Calculated properties

- Nb₂AlMo [Fm-3m]: SevenNet-l3i5 (machine-learned potential) longitudinal speed of sound in a polycrystal 5.207 km/s, transverse speed of sound in a polycrystal 1.282 km/s, elastic Debye temperature 170.2 K
- CaPtSn [P213]: PET-OMat-S (machine-learned potential) longitudinal speed of sound in a polycrystal 2.983 km/s, transverse speed of sound in a polycrystal 1.444 km/s, elastic Debye temperature 162.0 K
- MoMnFeZn [F-43m]: PET-OMat-S (machine-learned potential) longitudinal speed of sound in a polycrystal 5.880 km/s, transverse speed of sound in a polycrystal 3.000 km/s, elastic Debye temperature 430.9 K
- ScLi₄Sn [F-43m]: SevenNet-0 (machine-learned potential) longitudinal speed of sound in a polycrystal 4.182 km/s, transverse speed of sound in a polycrystal 1.738 km/s, elastic Debye temperature 226.4 K